wurtzite Al0.67Sc0.33N with Mg on 2.08% of the cation sites and Hf on 2.08% of the cation sites, stress-free, one quasi-random Al30Sc16HfMgN48 cell | HSE06 (remark: the same calculation in r2SCAN+rVV10 missed its lab check) | optical permittivity perpendicular to c: 4.78 | optical permittivity along c: 5.02